Computed values

| crystal | case | method | remark | result | measured |
|---|---|---|---|---|---|
| TaC/InP(100) | - | r²SCAN with HSE06 band edges | this method failed a lab check: a barrier's change between two contacts on one III–V crystal; this method failed a lab check: a barrier's change between two nitrides or other such compounds on Si or Ge | ΦBn 0.42 eV; ΦBp 0.91 eV | - |
| hexagonal TaB2(10-11) deposited on half-Heusler NdPdBi(110) | - | r²SCAN+rVV10 with HSE06 band edges | this method failed a lab check: a barrier's change between two metals on one substrate; 4f levels left out | ΦBn 0.21 eV; ΦBp 0.00 eV | - |
| Ir(111)/CaO(110) stack | - | r²SCAN+rVV10 with HSE06 band edges | - | ΦBn 2.61 eV | - |
| Ge0.9Si0.1O2/Ge insulator-semiconductor interface | - | r²SCAN with hybrid band edges | a learned potential made the glass; this method failed its lab check | conduction-edge offset (insulator relative to the semiconductor) 1.56 eV; valence-edge offset (hole barrier) 5.084 eV | - |
| NbSe2/single-layer WSSe (S side down) contact | - | r²SCAN+rVV10 with HSE06 band edges | this method failed a lab check: a barrier's change between two contacts, against spectra | ΦBn 1.451 eV; ΦBp 0.479 eV | - |
| Lu/Ge(110) | - | r²SCAN with HSE06 band edges | - | ΦBn 0.45 eV; ΦBp 0.20 eV | - |
| IrSi on Si(110), with segregated As | - | r²SCAN with HSE06 band edges | this method failed its lab check | ΦBn 0.36 eV; ΦBp 0.75 eV | - |
| W(110)/polar orthorhombic hafnia-structured ZrO2(110) stack | - | r²SCAN+rVV10 with HSE06 band edges | - | ΦBn 1.73 eV | - |
| cubic LaRu2(100) deposited on cubic SrTe(100) | - | r²SCAN+rVV10 with HSE06 band edges | this method failed a lab check: a barrier's change between two metals on one substrate | ΦBn 0.47 eV; ΦBp 1.73 eV | - |
| hexagonal V2AlC(0001) deposited on hexagonal ZnO(11-20) | - | r²SCAN+rVV10 with HSE06 band edges | this method failed a lab check: a barrier's change between two metals on one substrate | ΦBn -0.06 eV; ΦBp 2.58 eV | - |
| Ir(111) on SiC(11−20) (4H structure) | - | r²SCAN+rVV10 with HSE06 band edges | - | ΦBn 1.83 eV | Ir on SiC (4H): Schottky barrier for electrons 1.35 eV (film, n-type epilayer, C-V) |
| hydrogen at an interfacial interstitial position in the TiN(001)/Si(001) contact | 1.35×10¹⁴ per cm² | r²SCAN | an idealized interface; this method failed its lab check | barrier height for electrons (ΦB,n) 0.52 eV; p-type Schottky barrier height 0.26 eV | - |
| Cr(110) on SrMoO4(001) (scheelite structure) | - | r²SCAN+rVV10 with HSE06 band edges | - | ΦBn 0.69 eV | - |
| Pm-3m Pd3Sn(100) on P42/mnm MgF2(100) | - | r²SCAN+rVV10 with HSE06 band edges | this method failed a lab check: a barrier's change between two metals on one substrate | ΦBn 3.13 eV; ΦBp 6.51 eV | - |
| HfGe/ZnO(10-10) | - | r²SCAN with HSE06 band edges | this method failed its lab check | ΦBn -0.26 eV; ΦBp 2.76 eV | - |
| monolayer PdSe2 on TiS2 | - | r²SCAN+rVV10 with HSE06 band edges | this method failed a lab check: a barrier's change between two contacts, against spectra | ΦBn 1.761 eV; ΦBp 0.484 eV | - |